1. SrAgRhH₆ (F4̄3m), in the CaAgRhH₆ lattice: r²SCAN mean distance to the nearest neighbour 1.834 Å, mean distance from the Sr site to its 12 nearest neighbours 2.481 Å
2. Cs₂BiOF₅ (I4mm), in the Cs₂VOF₅ lattice: r²SCAN mean distance to the nearest neighbour 2.267 Å, mean distance from the Bi site to its first shell of neighbours 1.927 Å
3. FeC₂ (iron dicarbide) (Pnnm), in the FeN₂ lattice: GGA-PBEsol mean distance to the nearest neighbour 1.515 Å, mean distance from the C site to its first shell of neighbours 1.344 Å
4. Nb₈Ni₃Ru (C2/m), -3% (001) biaxial strain, out-of-plane dimension fixed: r²SCAN mean distance to the nearest neighbour 2.584 Å, shortest distance from Ni to its first shell of neighbours 2.582 Å, longest distance from Ni to its first shell of neighbours 2.793 Å
5. KTlGeCl₆ (F4̄3m), in the CsKGeCl₆ lattice: HSE mean distance to the nearest neighbour 2.600 Å, mean distance from the Tl site to its 12 nearest neighbours 3.630 Å
6. InSbNAs (R3m), in the InGaNAs lattice: r²SCAN mean distance to the nearest neighbour 2.249 Å, mean distance from the Sb site to its first shell of neighbours 2.237 Å
7. γ-GaSe (R3m), +3% shear strain between [11-20] and [1-100]: HSE06+D3 mean distance to the nearest neighbour 2.448 Å, shortest distance from Se to its first shell of neighbours 2.447 Å, longest distance from Se to its first shell of neighbours 2.469 Å
8. Sc2GaN3 (P3m1), on the lattice of In2GaN3: r²SCAN mean distance to the nearest neighbour 2.060 Å, mean distance from the Sc site to its 4 nearest neighbours 2.119 Å
9. LiHg₂BSe₄ (I4̄), +3% (001) biaxial strain, out-of-plane dimension fixed: r²SCAN mean distance to the nearest neighbour 2.319 Å, shortest distance from Li to its first shell of neighbours 2.571 Å, longest distance from Li to its first shell of neighbours 2.571 Å
10. ZrPtPdZn (Imm2), in the ZrPtNiZn lattice: r²SCAN mean distance to the nearest neighbour 2.710 Å, mean distance from the Pd site to its 8 nearest neighbours 2.710 Å
11. CaPb₂SnTe₄ (P4/mmm), +2.4% (001) biaxial strain, out-of-plane dimension fixed: r²SCAN mean distance to the nearest neighbour 3.249 Å, shortest distance from Ca to its first shell of neighbours 3.247 Å, longest distance from Ca to its first shell of neighbours 3.306 Å
12. AgLa₂Y (P4mm), in the MgLa₂Y lattice: r²SCAN mean distance to the nearest neighbour 3.347 Å, mean distance from the Ag site to its 12 nearest neighbours 3.427 Å
13. CdZn₅S₄Se₂ (P3m1), [0001], [112̄0] shear strain component = +6.75%: r²SCAN mean distance to the nearest neighbour 2.361 Å, shortest distance from S to its first shell of neighbours 2.327 Å, longest distance from S to its first shell of neighbours 2.500 Å
14. MnP-type vanadium monosulfide, [001], [100] shear strain component = +0.75%: GGA-PBEsol mean distance to the nearest neighbour 2.304 Å, shortest distance from S to its first shell of neighbours 2.297 Å, longest distance from S to its first shell of neighbours 2.478 Å
15. MgGeP2 (I-42d), +2% biaxial strain in the (100) plane, other dimensions held: HSE mean distance to the nearest neighbour 2.412 Å, shortest distance from P to its first shell of neighbours 2.355 Å, longest distance from P to its first shell of neighbours 2.579 Å
16. Pb3MgS2Se2 (R-3m), on the lattice of Pb3CdS2Se2: HSE mean distance to the nearest neighbour 2.939 Å, mean distance from the Mg site to its 6 nearest neighbours 2.772 Å
17. CoCrN₂ (P6₃mc), in the CoMoN₂ lattice: r²SCAN mean distance to the nearest neighbour 1.985 Å, mean distance from the Cr site to its 6 nearest neighbours 2.044 Å
18. HfS (hafnium monosulfide) (P6₃/mmc), in the TiS lattice: GGA-PBEsol mean distance to the nearest neighbour 2.448 Å, mean distance from the Hf site to its 6 nearest neighbours 2.448 Å
19. PoTeSe₄ (P2/m), [100], [010] shear strain component = +5.4%: r²SCAN+D3(BJ) mean distance to the nearest neighbour 2.824 Å, shortest distance from Po to its first shell of neighbours 2.861 Å, longest distance from Po to its first shell of neighbours 2.891 Å
20. CaCd₅P₄ (P3̄m1), in the CaMg₅P₄ lattice: r²SCAN mean distance to the nearest neighbour 2.640 Å, mean distance from the Cd site to its first shell of neighbours 2.682 Å
21. Mo₂CuAl (P4/mmm), in the Ti₂CuAl lattice: r²SCAN mean distance to the nearest neighbour 2.721 Å, mean distance from the Mo site to its 12 nearest neighbours 2.766 Å
22. GaAlAsBi (P3m1), on the lattice of GaAlAsSb: r²SCAN mean distance to the nearest neighbour 2.501 Å, mean distance from the Bi site to its 4 nearest neighbours 2.644 Å
23. CaZn₄S₅ (I4̄m2), in the CaZn₄Se₅ lattice: r²SCAN mean distance to the nearest neighbour 2.500 Å, mean distance from the S site to its 4 nearest neighbours 2.533 Å
24. Pb₄Zn₂SnTe₇ (R3m), in the Pb₄Cd₂SnTe₇ lattice: GGA-PBEsol mean distance to the nearest neighbour 3.040 Å, mean distance from the Zn site to its 6 nearest neighbours 2.981 Å
25. Ta₂CB (P3̄m1), in the Ta₂CN lattice: GGA-PBEsol mean distance to the nearest neighbour 2.223 Å, mean distance from the B site to its 6 nearest neighbours 2.274 Å
26. TaSi (P6̄m2), in the TaAs lattice: r²SCAN mean distance to the nearest neighbour 2.619 Å, mean distance from the Si site to its 6 nearest neighbours 2.619 Å
27. W₂V₂Si₃Ge (Pm), in the W₂Ti₂Si₃Ge lattice: r²SCAN mean distance to the nearest neighbour 2.568 Å, mean distance from the V site to its 12 nearest neighbours 2.786 Å
28. Hf₂TiC₃ (I4/mmm), in the Ta₂TiC₃ lattice: r²SCAN mean distance to the nearest neighbour 2.172 Å, mean distance from the Hf site to its 6 nearest neighbours 2.223 Å
29. LaSc₂Ga₃ (P4/mmm), +1.6% (001) biaxial strain, out-of-plane dimension fixed: r²SCAN mean distance to the nearest neighbour 2.990 Å, shortest distance from Ga to its first shell of neighbours 2.924 Å, longest distance from Ga to its first shell of neighbours 3.524 Å
30. ZnS (zinc sulfide) (P3m1), [0001], [11̄00] shear strain component = +5.4%: r²SCAN mean distance to the nearest neighbour 2.327 Å, shortest distance from Zn to its first shell of neighbours 2.323 Å, longest distance from Zn to its first shell of neighbours 2.348 Å
31. Ga2GeSe (I-42d), on the lattice of Ga2GeS: r²SCAN mean distance to the nearest neighbour 2.399 Å, mean distance from the Se site to its 4 nearest neighbours 2.494 Å
32. SrGeTa₂O₈ (C2/m), in the SrGeV₂O₈ lattice: r²SCAN mean distance to the nearest neighbour 1.888 Å, mean distance from the Ta site to its 4 nearest neighbours 1.844 Å